According to r2SCAN+SOC, barium zinc orthosilicate (BaZnSiO4) [Cm, No. 8] has a spin splitting ΔEVB of 0.00 meV and a CB spin splitting of 0.00 meV. According to r2SCAN+SOC, PO2F [P212121] has a spin splitting ΔEVB of 0.00 meV and a CB spin splitting of 0.00 meV.